DFT results

Al6PSb2As3 in No. 6 by DFT-r2SCAN => average nearest-neighbor distance around As (CN = 4) 2.481 angstrom, average nearest-neighbor distance around Sb (CN = 4) 2.613 angstrom
AlGa2InAs4 in No. 8 by DFT-PBE => average nearest-neighbor distance around As (CN = 4) 2.535 angstrom
Al6PAs5 in No. 6 by DFT-r2SCAN => average nearest-neighbor distance around As (CN = 4) 2.452 angstrom
Ga4Al2As5P in P1 by DFT-r2SCAN => average nearest-neighbor distance around As (CN = 4) 2.452 angstrom
GaIn5SbAs5 in No. 8 by DFT-r2SCAN => average nearest-neighbor distance around As (CN = 4) 2.622 angstrom, average nearest-neighbor distance around Sb (CN = 4) 2.787 angstrom
Ga4In6P6Sb3As in No. 6 by DFT-PBE => average nearest-neighbor distance around As (CN = 4) 2.646 angstrom, average nearest-neighbor distance around Sb (CN = 4) 2.694 angstrom
Al2AsSb in No. 8 by DFT-PBE => average nearest-neighbor distance around As (CN = 4) 2.512 angstrom
In3Ga3P3Sb2As in Cm by DFT-PBEsol => average nearest-neighbor distance around As (CN = 4) 2.563 angstrom, average nearest-neighbor distance around Sb (CN = 4) 2.708 angstrom
Nb2AsPO10 in No. 115 by DFT-PBE (remark: doubtful) => average nearest-neighbor distance around As (CN = 4) 1.688 angstrom
Al2In3As2P3 in No. 8 by DFT-PBE => average nearest-neighbor distance around As (CN = 4) 2.571 angstrom, average nearest-neighbor distance around P (CN = 4) 2.520 angstrom
In2Ga2AsN3 in Fmm2 by DFT-PBEsol => average nearest-neighbor distance around As (CN = 4) 2.433 angstrom
Ga2Al2NAs3 in Pm by DFT-PBE => average nearest-neighbor distance around As (CN = 4) 2.453 angstrom